Q: What does r²SCAN ΔSCF on r²SCAN+rVV10 geometries give for a W atom (in F5W; bonded to 5 F, and to 2 Ge of the surface) of reacted WF6 (split into F5W (on Ge and Si) and F (on Si)) on pristine Si₀.₅Ge₀.₅(100) with buckled dimers in a p(2×2) arrangement (adsorbed at an areal density of 0.82/nm²) (remark: not checked against measurements; one random arrangement of the alloy; other products may be lower; less sure for a transition metal in a compound)?
A: The initial-state component of the W 4f7/2 binding energy shift with respect to W coordinated by 6 F atoms in gaseous WF₆ is -2.02 eV.